The (100) surface plane of cubic Mo6ZnSi (molybdenum zinc silicide) in Pm-3, no. 200 was studied in r²SCAN, where its E_surf equals 2.93 J/m2. cubic CdZn3Se4 (cadmium zinc selenide) in P-43m, no. 215 was studied in HSE06, where its average volume per atom equals 24.5 A^3/atom.